crystal	space group	method	remark	result
GaSb3(PO4)6	R3	DFT (r2SCAN)	signs depend on the cell's orientation	piezoelectric strain coefficient (d11) 0.1 pC/N; piezoelectric strain coefficient (d14) 0.0 pC/N; piezoelectric strain coefficient (d15) -0.6 pC/N; piezoelectric strain coefficient (d22) -0.1 pC/N; piezoelectric strain coefficient (d31) -0.2 pC/N; piezoelectric strain coefficient (d33) -0.4 pC/N
Bi4V2O11	Cm	DFT (r2SCAN)	signs depend on the cell's orientation	piezoelectric strain coefficient (d11) -19.9 pC/N; piezoelectric strain coefficient (d12) -5.5 pC/N; piezoelectric strain coefficient (d13) -8.8 pC/N; piezoelectric strain coefficient (d15) 22.6 pC/N; piezoelectric strain coefficient (d24) 28.8 pC/N; piezoelectric strain coefficient (d26) -14.3 pC/N
Ru₃Sn₂Ta₂	R3m, #160	DFT (r2SCAN)	signs depend on the cell's orientation	piezoelectric strain coefficient (d15) 4.1 pC/N; piezoelectric strain coefficient (d22) 5.4 pC/N; piezoelectric strain coefficient (d31) 1.2 pC/N; piezoelectric strain coefficient (d33) -2.6 pC/N
Cl₃La₄NS₃	P6₃mc, #186	DFT (r2SCAN)	signs depend on the cell's orientation	piezoelectric strain coefficient (d15) 8.2 pC/N; piezoelectric strain coefficient (d31) 1.9 pC/N; piezoelectric strain coefficient (d33) -4.3 pC/N
NbV3O8	Cm	r2SCAN+U and HSE06	signs depend on the cell's orientation	piezoelectric strain coefficient (d31) -1.7 pC/N; piezoelectric strain coefficient (d32) -0.3 pC/N; piezoelectric strain coefficient (d33) 2.1 pC/N; piezoelectric strain coefficient (d35) -0.6 pC/N
BiNbO₆Ti	P1, #1	DFT (r2SCAN)	signs depend on the cell's orientation	piezoelectric strain coefficient (d11) 0.0 pC/N; piezoelectric strain coefficient (d12) -1.9 pC/N; piezoelectric strain coefficient (d13) 0.2 pC/N; piezoelectric strain coefficient (d14) 0.8 pC/N; piezoelectric strain coefficient (d15) -3.8 pC/N; piezoelectric strain coefficient (d16) 4.2 pC/N
AgBO₂	I4̄2d, #122	DFT (r2SCAN)	signs depend on the cell's orientation	piezoelectric strain coefficient (d14) -1.3 pC/N; piezoelectric strain coefficient (d36) 1.8 pC/N
ZnBeTe2	I-42d	r2SCAN+rVV10 and r2SCAN	signs depend on the cell's orientation	piezoelectric strain coefficient (d14) -2.3 pC/N; piezoelectric strain coefficient (d36) -3.0 pC/N
K2Be2Si6O15	Cmc21	DFT (r2SCAN)	signs depend on the cell's orientation	piezoelectric strain coefficient (d15) 0.4 pC/N; piezoelectric strain coefficient (d24) 5.8 pC/N; piezoelectric strain coefficient (d31) 0.3 pC/N; piezoelectric strain coefficient (d32) 1.2 pC/N; piezoelectric strain coefficient (d33) -1.3 pC/N
Cs2S3	Cmc21	r2SCAN+rVV10 and r2SCAN	signs depend on the cell's orientation	piezoelectric strain coefficient (d15) 9.5 pC/N; piezoelectric strain coefficient (d24) 3.7 pC/N; piezoelectric strain coefficient (d31) -11.5 pC/N; piezoelectric strain coefficient (d32) 4.4 pC/N; piezoelectric strain coefficient (d33) 7.9 pC/N
MgO₉P₃	Cc, #9	r2SCAN and HSE06	signs depend on the cell's orientation	piezoelectric strain coefficient (d11) -2.3 pC/N; piezoelectric strain coefficient (d12) -5.6 pC/N; piezoelectric strain coefficient (d13) 1.8 pC/N; piezoelectric strain coefficient (d15) 2.7 pC/N; piezoelectric strain coefficient (d24) 0.6 pC/N; piezoelectric strain coefficient (d26) 1.2 pC/N
AuSiP	R3m	DFT (r2SCAN)	signs depend on the cell's orientation	piezoelectric strain coefficient (d15) -1.1 pC/N; piezoelectric strain coefficient (d22) 0.9 pC/N; piezoelectric strain coefficient (d31) -0.4 pC/N; piezoelectric strain coefficient (d33) 0.6 pC/N